Within PBEsol, the lanthanum lutetium vanadium oxide LaLuV₂O₈ (I-4m2) is found to have a V/N of 13.8 Å³ per atom. As measured, unstrained CdAs2 (tetragonal, I4122) has a band gap of 1.0 eV. Within HSE06, CdAs₂ (cadmium diarsenide) (I4₁22) (-3% isotropic strain within the (110) plane) is found to have a calculated bandgap of 1.02 eV. Cd₂Hg₃S₃Se₂ (Imm2) (-2.4% isotropic strain within the (001) plane) was studied in PET-OMat-S (machine-learned potential), where its energy relative to the unstrained structure equals 4.447 meV per atom and its direction-averaged in-plane stress σ_ip (positive for tension) equals -1.059 GPa. BrFTl₂ (R-3m) (constrained to the Cs₂FBr lattice) was studied in r2SCAN, where its calculated min. direct gap equals 3.002 eV. Within HSE06+D3(BJ), Bi₃In₄S₄Sb (P1) (remark: doubtful: it relaxed to a cell whose proportions differ from the given one's by over 8%) is found to have a V/N of 27.3 Å³ per atom. Au2AgZn (P4/mmm) (at 6 GPa) was studied in r2SCAN, where its V/N equals 15.8 Å³ per atom. Within r2SCAN, SrZnSi (I41md) is found to have a bulk resistivity at room temperature of 74.1 μΩ·cm. BCl₂KSe₃Zn₂ (R32) was studied in r²SCAN+D3(BJ)-ATM, where its softest optical mode frequency at q = 0 (negative if unstable) equals -36.54 cm^-1, its ⟨ε_∞⟩ equals 4.177, its isotropically averaged refractive index n(λ → ∞) equals 2.044 and its optical anisotropy Δn (n_e − n_o) equals -0.328. the lead zinc selenide PbZn₃Se₄ (P-43m) was studied in r²SCAN+rVV10+SOC, where its conduction-band effective mass equals 0.24 m_0. Ba2GeO4 (Fddd) was studied in SevenNet-l3i5 (machine-learned potential), where its shear modulus (VRH average) equals 20.63 GPa, its Young's modulus (Voigt–Reuss–Hill average) equals 56.11 GPa, its VRH Poisson's ratio equals 0.360, its polycrystalline longitudinal elastic wave velocity v_l equals 4.314 km s⁻¹, its polycrystalline shear wave velocity equals 2.018 km s⁻¹ and its θ_D^el equals 252.3 K. Within PET-OMat-S (machine-learned potential), the potassium lithium antimonide KLi₂Sb (R3m) is found to have a V/N of 30.8 Å³ per atom. Within HISS, TiCo3B (Pm-3m) is found to have a calculated bandgap of 0.00 eV. Within optB88-vdW, HfTiSe4 (P2/m) (at 1 GPa) is found to have a DOS within ~0.2 eV of E_F of 0.222 states/eV per atom. Al₂As₃PSr₃ (C2) (under uniaxial strain of +1.2% in the [100] direction) was studied in r²SCANh, where its calculated bandgap equals 2.01 eV. Within SevenNet-0 (machine-learned potential), HfZrTiS6 (P3m1) (remark: doubtful: it includes the strain energy of another functional's geometry) is found to have an enthalpy of formation of -1.43 eV/atom. Cu2ZnI4 (P-42m) was studied in r2SCAN (remark: without LO-TO splitting), where its top zone-centre optical mode equals 171 cm^-1.